RPBE ΔSCF on r2SCAN+rVV10 geometries run on Si-terminated bare CoSi2(111) surface (outermost trilayer Si-Co-Si), Pt atom (bonded to 8 C) of intact adsorbed Pt(MeCp)Me3, surface coverage 0.91 nm⁻² (remark: not checked against measurements; a charge-transfer final state, so the main line may lie higher; less sure for a transition metal in a compound) finished: core-level Pt 4f7/2 binding-energy shift (relative to Pt bonded to 8 C in gaseous Pt(MeCp)Me3, after adding the adsorbate-free surface's work function) = -0.31 eV
PBEsol ΔSCF on r2SCAN+rVV10 geometries run on pristine TiN (100) facet, Pt atom (bonded to 4 C, and to Ti of the surface) of intact adsorbed Pt(MeCp)Me3, surface coverage 0.86 nm⁻² (remark: not checked against measurements; partly dissociated, with a bond stretched by over 18%; less sure for a transition metal in a compound) finished: core-level Pt 4f7/2 binding-energy shift (relative to Pt bonded to 8 C in gaseous Pt(MeCp)Me3, after adding the adsorbate-free surface's work function) = -3.36 eV
PBEsol ΔSCF on r2SCAN+rVV10 geometries run on clean (111) surface of iridium, Pt atom (in C8H13Pt; bonded to 4 C, and to 3 Ir of the surface) of the adsorbed product of the step Pt(MeCp)Me3 → Pt(MeCp)Me2* + Me*, surface coverage 0.98 nm⁻² (remark: not checked against measurements; the product may have lower forms; less sure for a transition metal in a compound) finished: core-level Pt 4f7/2 binding-energy shift (relative to Pt bonded to 8 C in gaseous Pt(MeCp)Me3, after adding the adsorbate-free surface's work function) = -1.15 eV
HSE06 ΔSCF on r2SCAN+rVV10 geometries run on gaseous bis(acetylacetonato)platinum (Pt(acac)2), Pt atom (bonded to 4 O), isolated molecule (remark: its lab check passed, but lacked some of these elements; less sure for a transition metal in a compound) finished: core-level Pt 4f7/2 binding-energy shift (relative to Pt bonded to 8 C in gaseous Pt(MeCp)Me3) = -0.55 eV
RPBE ΔSCF on r2SCAN+rVV10 geometries run on clean C54-TiSi2(001), Pt atom (bonded to 4 C, and to 2 Si of the surface) of intact adsorbed Pt(MeCp)Me3, surface coverage 0.64 nm⁻² (remark: not checked against measurements; the thin slab distorts; the surface is metastable, as it has a lower form; partly dissociated, with a bond stretched by over 18%; at best metastable, as a reacted form is lower; less sure for a transition metal in a compound) finished: core-level Pt 4f7/2 binding-energy shift (relative to Pt bonded to 8 C in gaseous Pt(MeCp)Me3, after adding the adsorbate-free surface's work function) = -2.10 eV
RPBE ΔSCF on r2SCAN+rVV10 geometries run on 0.25 ML O(hcp)/Ru(0001)-(2×2), Pt atom (bonded to 5 C, and to O of the surface) of intact adsorbed Pt(MeCp)Me3, surface coverage 0.99 nm⁻² (remark: not checked against measurements; partly dissociated, with a bond stretched by over 18%; less sure for a transition metal in a compound) finished: core-level Pt 4f7/2 binding-energy shift (relative to Pt bonded to 8 C in gaseous Pt(MeCp)Me3, after adding the adsorbate-free surface's work function) = -0.82 eV
r2SCAN ΔSCF on r2SCAN+rVV10 geometries run on pristine RuAl (110) facet, Pt atom (bonded to 3 C, and to 2 Al and 2 Ru of the surface) of intact adsorbed Pt(MeCp)Me3, surface coverage 1.00 nm⁻² (remark: not checked against measurements; partly dissociated, with a bond stretched by over 18%; at best metastable, as a reacted form is lower; less sure for a transition metal in a compound) finished: core-level Pt 4f7/2 binding-energy shift (relative to Pt bonded to 8 C in gaseous Pt(MeCp)Me3, after adding the adsorbate-free surface's work function) = -2.02 eV, initial-state part of the Pt 4f7/2 shift (relative to Pt bonded to 8 C in gaseous Pt(MeCp)Me3, after adding the adsorbate-free surface's work function) = 0.63 eV, final-state (screening) part of the Pt 4f7/2 shift (relative to Pt bonded to 8 C in gaseous Pt(MeCp)Me3, after adding the adsorbate-free surface's work function) = -2.65 eV